r2SCAN predicts that Cs4NbSbS3 (R3m) has an electronic permittivity by r2SCAN of 4.17.
r2SCAN gives RbBa₂Sr₂Ca₂H₅S₄ (Ccce) an electronic permittivity by r2SCAN of 3.92.